Simulation summary

With ωB97X-D3(BJ), we obtain for gaseous SiH(NH2)3⁺ (doublet, cation of: triaminosilane) a zero-point energy of 2.373 eV.
With PBE0-D3(BJ)/SMD//B3LYP-D4, we obtain for the aqueous cleavage of the Si-Ge bond of SiH2(OH)-GeH3 (a cluster model of SiGe) by OH⁻ (3 further explicit waters, etchant at 1 mol/L, associative path) (remark: this method missed its lab check; in ωB97M-V/SMD it lies below a neighboring minimum, so is no barrier from that side) a ΔG$_{TS2}$ relative to the free reactants (Si-Ge breaking, T = 25 °C) of 7.9 kJ mol⁻¹.
Calculations on the aqueous equilibrium [SnCl2(OH)2(H2O)2] ⇌ [SnCl2(OH)3(H2O)]⁻ + H⁺ with DLPNO-CCSD(T)/CBS//B3LYP-D4 plus ωB97M-V/SMD solvation with no outer waters and a literature proton hydration energy (remark: the same calculation in ωB97M-V/SMD missed its lab check; the method's mean absolute error on like measurements is 4.4 log units) yield a pK_a at 25 °C of 2.3.
With r2SCAN-D4//ωB97X-D3(BJ), we obtain for the gas-phase ion-pair formation e⁻ + GeH2(tBu) → GeH2⁻ + tBu⁺ + e⁻ (remark: not checked against measurements) a thermochemical threshold at 0 K of 7.25 eV.